Simulation summary

Within r²SCAN+rVV10, MoO2Cl2 adsorbed on amorphous HfO$_2$ with 6.7 × 10¹⁴ F atoms/cm² (A = 1.19 nm² per cell) (remark: includes a rearrangement of the surface; one patch of a glass that a learned potential made; the slab has a lower form) is found to have a shortest distance from the molecule's O to the surface's Hf of 2.10 Å, a shortest distance from the molecule's Mo to the surface's O of 2.04 Å, an elongation of the molecule's most stretched Mo-O bond on adsorption of 7 % and a net Bader charge of the adsorbed molecule of -0.09 e.

The reaction [C5H4N]* + Mo(cht)(CO)3 → [C5H4N]Mo(cht)(CO)2* + CO (Mo(cht)(CO)3 = tricarbonyl(cycloheptatriene)molybdenum) at a full inhibitor layer of pyridine (bound by pyridine → C5H4N* + ½ H2; 4.5 per nm²) on TiN (100), bare (1.78 nm² slab cell, gas phase at 10 Pa) was studied in transition-state theory on r²SCAN+rVV10 (remark: not checked against measurements; from a constrained structure, not a true saddle; its electronic state is in doubt; the final products' energy is unknown; with estimated vibrations), where its log10 of the net rate per site in s⁻¹, ignoring competing reactions (150 °C) equals -63.3, its log10 of the net rate per site in s⁻¹, ignoring competing reactions (250 °C) equals -51.8 and its log10 of the net rate per site in s⁻¹, ignoring competing reactions (350 °C) equals -44.0.

Within transition-state theory on HSE06-D3(BJ)//r²SCAN+rVV10, the reaction O-H* + Hf(NMe2)4 → O-Hf(NMe2)3* + HNMe2 (Hf(NMe2)4 = tetrakis(dimethylamido)hafnium) at a full inhibitor layer of octylphosphonic acid (bound by OctPO3H2 + OH* → PC8H18O3* + H2O; 4.1 per nm²), less one molecule per cell, on amorphous SiO$_2$ with 4.1×10¹⁴ OH/cm² (1.45 nm² slab cell, gas phase at 10 Pa) (remark: not checked against measurements; an unconfirmed saddle; one patch of a glass that a learned potential made; the reference layer relaxed to a lower form; the separated products may be too high; the slab has a lower form; with estimated vibrations) is found to have a log10 of the net rate per site in s⁻¹, ignoring competing reactions (150 °C) of -11.4, a log10 of the net rate per site in s⁻¹, ignoring competing reactions (250 °C) of -9.8 and a log10 of the net rate per site in s⁻¹, ignoring competing reactions (350 °C) of -8.7.